r2SCAN+rVV10 gives C12H10Cl2N2Zn (P-1) a mean electron mass of 5.70 m_e.
r²SCAN gives triclinic Li2La3AmSb2O12 (P1, No. 1) a mean electron mass of 17.00 m_e.
r2SCAN+rVV10 predicts that triclinic C12H11N3O3 (P-1, No. 2) has a mean electron mass of 5.00 m_e.
r2SCAN+U predicts that monoclinic Li2FeCr(PO4)2 (P21/m, No. 11) has a mean electron mass of 8.20 m_e.
r2SCAN+rVV10 gives monoclinic Tc2Br3F3 (P2/c, No. 13) a mean electron mass of 37.00 m_e.
r2SCAN+U gives Ba2CrZrO6 (I4/mmm) a mean electron mass of 0.80 m_e.
r2SCAN+U gives monoclinic CrSnF4 (C2/c, No. 15) a mean electron mass of 0.89 m_e.
r2SCAN+rVV10 gives C16H36Ag2N8O8 (P-1) a mean electron mass of 1.30 m_e.
r2SCAN+rVV10 gives monoclinic Rb2U2PuTe6 (C2/m, No. 12) a mean electron mass of 2.60 m_e.
r²SCAN predicts that orthorhombic NpNF (Pmmn, No. 59) has a mean electron mass of 14.00 m_e.
r2SCAN+rVV10 gives monoclinic Tl2SrUSe4 (P2/m, No. 10) a mean electron mass of 2.50 m_e.
r²SCAN gives LiLaCe2N4 (Cmcm) a mean electron mass of 1.50 m_e.
r²SCAN gives monoclinic MgAl4O7 (C2/c, No. 15) a mean electron mass of 0.42 m_e.
r2SCAN+U+rVV10 gives tetragonal K4Mn3Cl10 (I4/mmm, No. 139) a mean electron mass of 1.80 m_e.
r²SCAN gives Fr2Hf(BO3)2 (R-3m) a mean electron mass of 0.48 m_e.
r2SCAN+rVV10 predicts that Cs3AtCl2 (P-3m1) has a mean electron mass of 0.38 m_e.
r2SCAN+rVV10 gives monoclinic C5HN7 (P21/c, No. 14) a mean electron mass of 2.70 m_e.
r2SCAN+rVV10 predicts that orthorhombic LiBaNpTe3 (Cmcm, No. 63) has a mean electron mass of 0.47 m_e.
r2SCAN+U gives orthorhombic CsCr3O8 (Pnma, No. 62) a mean electron mass of 6.90 m_e.
r²SCAN gives AgNO3 (P21212) a mean electron mass of 2.40 m_e.
r²SCAN predicts that tetragonal KAg2AsO4 (I-42m, No. 121) has a mean electron mass of 0.34 m_e.
r2SCAN+rVV10 gives Ga2S3 (Cm) a mean electron mass of 0.38 m_e.
r²SCAN predicts that monoclinic Ba2Cu3O6 (P2/m, No. 10) has a mean electron mass of 2.20 m_e.
r²SCAN predicts that CsPbGaF6 (P312) has a mean electron mass of 1.20 m_e.
r²SCAN predicts that Na3AuO2 (P42/mnm) has a mean electron mass of 1.50 m_e.
r2SCAN+rVV10 predicts that tetragonal RbScSe4 (P4/nbm, No. 125) has a mean electron mass of 0.66 m_e.
r2SCAN+rVV10 predicts that Sr11P10 (Immm) has a mean electron mass of 0.79 m_e.
r²SCAN predicts that tetragonal Rb2RaTa2O7 (I4/mmm, No. 139) has a mean electron mass of 0.49 m_e.
r2SCAN+rVV10 predicts that rhombohedral CoGeTe3 (R-3, No. 148) has a mean electron mass of 0.43 m_e.
r²SCAN gives tetragonal CuAlTeO6 (P42nm, No. 102) a mean electron mass of 8.00 m_e.
r2SCAN+rVV10 gives triclinic AgMgBr4 (P-1, No. 2) a mean electron mass of 1.70 m_e.
r2SCAN+rVV10 predicts that orthorhombic ordered Cs0.2K0.8Cl (Immm, No. 71) has a mean electron mass of 0.45 m_e.